- CsFeO7P2 in P21/c: r2SCAN+U mean Bader charge (Cs) 0.91 e, mean Bader charge (Fe) 2.09 e, mean Bader charge (P) 3.88 e, mean Bader charge (O) -1.54 e
- Na2PrSe4Sm in P2/m: r2SCAN+rVV10 mean Bader charge (Na) 0.86 e, mean Bader charge (Pr) 1.88 e, mean Bader charge (Sm) 1.88 e, mean Bader charge (Se) -1.37 e
- In9Ir4Sc11 in Cmmm: r2SCAN mean Bader charge (Sc) 1.47 e, mean Bader charge (Ir) -2.00 e, mean Bader charge (In) -0.90 e
- BrNaORb2 in P4/mmm: r2SCAN+rVV10 mean Bader charge (Rb) 0.78 e, mean Bader charge (Na) 0.83 e, mean Bader charge (O) -1.55 e, mean Bader charge (Br) -0.85 e
- Y3Mg3PdAu2 in P-62m: r2SCAN mean Bader charge (Y) 1.64 e, mean Bader charge (Mg) 1.36 e, mean Bader charge (Pd) -3.42 e, mean Bader charge (Au) -2.79 e
- AuMn5Ti6 in Immm: r2SCAN mean Bader charge (Ti) 1.09 e, mean Bader charge (Mn) -0.91 e, mean Bader charge (Au) -1.95 e
- Ra2LaAg5S6 in C2/m: r2SCAN+rVV10 mean Bader charge (Ag) 0.32 e, mean Bader charge (Ra) 1.52 e, mean Bader charge (La) 1.89 e, mean Bader charge (S) -1.09 e
- Ca2MnO7V in Cm: r2SCAN+U mean Bader charge (Ca) 1.65 e, mean Bader charge (Mn) 2.03 e, mean Bader charge (V) 2.30 e, mean Bader charge (O) -1.09 e
- LiSb(BO3)2 in P21/c: r2SCAN mean Bader charge (Li) 0.92 e, mean Bader charge (Sb) 3.18 e, mean Bader charge (B) 2.43 e, mean Bader charge (O) -1.49 e
- CuMnTe3 in P-1: r2SCAN mean Bader charge (Cu) 0.28 e, mean Bader charge (Mn) 0.86 e, mean Bader charge (Te) -0.38 e
- Bi2CaO4 in Pnma: r2SCAN mean Bader charge (Ca) 1.59 e, mean Bader charge (Bi) 1.82 e, mean Bader charge (O) -1.31 e
- Ga4Ge2RhSr in P4/mmm: r2SCAN mean Bader charge (Sr) 1.38 e, mean Bader charge (Rh) -1.06 e, mean Bader charge (Ga) 0.33 e, mean Bader charge (Ge) -0.81 e
- CaGe2Ir in Cmcm: r2SCAN mean Bader charge (Ca) 1.39 e, mean Bader charge (Ir) -1.30 e, mean Bader charge (Ge) -0.05 e
- Al16Pd7Zr6 in Fm-3m: r2SCAN mean Bader charge (Zr) 1.16 e, mean Bader charge (Pd) -3.51 e, mean Bader charge (Al) 1.10 e
- Cs4Fe2O5 in C2/c: r2SCAN+U mean Bader charge (Cs) 0.82 e, mean Bader charge (Fe) 1.69 e, mean Bader charge (O) -1.33 e
- C11H12N4O7S in P1: r2SCAN+rVV10 mean Bader charge (C) 0.20 e, mean Bader charge (H) 0.19 e, mean Bader charge (O) -0.85 e, mean Bader charge (N) -0.27 e, mean Bader charge (S) 2.57 e